First-principles data

K2TiAs2 in Ibam was studied in AM05, where its calculated widest gap near the Fermi level equals 0.304 eV and its calculated gap between filled and empty levels equals 0.304 eV.

Within HSE06 hybrid DFT, the Ba-Rh-Ir-Sn compound BaRhIrSn2 in No. 119 (remark: doubtful: it includes the strain energy of another functional's geometry) is found to have an energy of formation of -0.62 eV/atom.

PdGeSe in No. 29 was studied in r2SCAN meta-GGA, where its density equals 7.621 g/cm³, its mean distance to the nearest neighbour equals 2.466 Å, its lattice constant a equals 6.067 Å, its lattice constant b equals 6.141 Å, its lattice constant c equals 6.036 Å and its mean distance from Se to its 4 nearest neighbours equals 2.557 Å.

A neutral Au-on-Zn antisite defect (site 3 of 3) in Ba-Pd-Au-Zn compound Ba2PdAu3Zn4 in No. 115 (30-atom supercell) was studied in GGA-PBEsol, where its density of states within about 0.4 eV of the Fermi level equals 0.453 states/eV per atom.

A neutral Ga monovacancy (next to 3 Ga, 3 Hf and 8 Pd) in Hf-Pd-Ga compound HfPd3Ga2 in No. 164 (36-atom supercell, referenced to the pure elements) was studied in GGA-PBEsol, where its defect formation energy equals 1.41 eV.

Within PBEsol+DMFT, Si substituting for Ge in CaCoMnGe2 in I-4m2 (1 in 10) is found to have a largest lasting moment of a d shell in the paramagnet of 2.309 μB and a largest instantaneous moment of a d shell of 2.817 μB.

The (010) face of Au6In3Sb2 (gold indium antimonide) in No. 14 (11.3 Å thick layer) was studied in DFT-LDA, where its work function equals 4.52 eV.

In experiments on undoped MgO (rocksalt, Fm-3m), the band gap is 7.5 eV (approximate value). Within GGA-PBEsol, Sr substituting for Mg in rock salt magnesium oxide (sublattice concentration 1/27) is found to have a calculated widest gap near the Fermi level of 4.372 eV and a calculated gap between filled and empty levels of 4.372 eV.

Within BEEF-vdW, a neutral Al monovacancy (3-fold site) in Ba-Ca-Al-Sn compound Ba4CaAl5Sn in No. 187 (33-atom supercell) (remark: doubtful: the average over energy may be far from the value at the Fermi level itself, and can even change the other way) is found to have a density of states within about 0.4 eV of the Fermi level of 0.421 states/eV per atom.

Within HSE06 hybrid DFT, InGa3Al4Sb7As in P1 is found to have a mean distance from Sb to its 4 nearest neighbours of 2.678 Å.

Within HSE06 hybrid DFT, the Fe-Ga compound Fe6Ga in No. 166 is found to have a net moment of 2.34 μB/atom.

SrPtTeO6 in No. 149 was studied in HSE06 hybrid DFT, where its calculated widest gap near the Fermi level equals 4.150 eV and its calculated gap between filled and empty levels equals 4.150 eV.

Within GGA-PBEsol, Hf2Zr2V3Fe3W2 in No. 160 is found to have a volume of 15.4 Å³/atom.

Within GGA-PBEsol, Zn substituting for Mg (site 2 of 3) in Ba-Mg-Ga-Sn compound Ba2Mg4GaSn3 in No. 21 (sublattice concentration 1/12) is found to have a density of states within about 0.4 eV of the Fermi level of 0.348 states/eV per atom.

Within optB88-vdW, Bi substituting for Sb in Sr2ScSbO6 in No. 12 (sublattice concentration 1/4) (remark: doubtful: it includes the strain energy of another functional's geometry) is found to have a substitution energy of 2.91 eV.

Within GGA-PBEsol, a neutral S-on-Cu antisite in Ba2ThCu2S5 in C2/m (30-atom cell) (remark: doubtful: the moment doesn't fit the electron count, so bands are partly filled on this k-mesh) is found to have a net spin moment of the cell of 0.816 μB and a largest spin moment on one atom of 0.130 μB.

The (110) surface of ScPdAuZn in F-43m (6.8 Å film) was studied in GGA-PBEsol, where its surface energy equals 1.28 J/m2.

Within HSEsol, a neutral Al-on-Hf antisite in HfTaAl4 in F-43m (48-atom cell) is found to have a density of states within about 0.4 eV of the Fermi level of 0.356 states/eV per atom.

Within r2SCAN meta-GGA, AgIn5S4Se4 in P-42m is found to have a lattice constant a of 5.750 Å and a lattice constant c of 11.68 Å.

Within HSE12s, Al substituting for Ge in Cu2FeGeSe4 in No. 42 (sublattice concentration 1/4) is found to have a net spin moment of the cell of 0.041 μB and a largest spin moment on one atom of 3.551 μB.

Within HSE06 hybrid DFT, a neutral Ge-on-Si antisite defect (site 2 of 5) in W3MoGeSi7 in No. 44 (36-atom supercell) is found to have a density of states within about 0.4 eV of the Fermi level of 0.072 states/eV per atom.

Within GGA-PBEsol, a neutral Al-on-Zn antisite (site 1 of 3) in Sr2Zn4AlGe3 in P-4m2 (30-atom cell) is found to have a density of states within about 0.4 eV of the Fermi level of 0.228 states/eV per atom.

HfTi3C3N in No. 160 was studied in DFT-LDA (remark: doubtful: it includes the strain energy of another functional's geometry), where its energy of formation equals -1.35 eV/atom.

Within HSE06 hybrid DFT, a neutral Cd-on-Mg antisite defect in MgCdZn2Se4 (magnesium cadmium zinc selenide) in No. 156 (32-atom supercell) is found to have a mean outward shift of the defect site's first shell of neighbours of 0.066 Å and a largest shift of a host atom of 0.072 Å.